According to SevenNet-0 (machine-learned potential), SiC3O8 (C2) (remark: doubtful: the cell and its end members may not have kept one structure) has an energy of mixing ΔE_mix (reference states: SiO2 and CO2, both in space group P1) of 23.08 meV/atom.
At the DFT-PBEsol level, SiCO4 (P1) shows an energy of mixing ΔE_mix (reference states: SiO2 and CO2, both in space group P1) of 27.66 meV/atom.